r²SCAN+rVV10 run on free-standing monolayer h-BN with a six-atom hole (one ring) whose 6 rim atoms each carry one H, in a periodic sheet of 72 atoms finished: computed gap between the filled and empty levels at Γ = 4.93 eV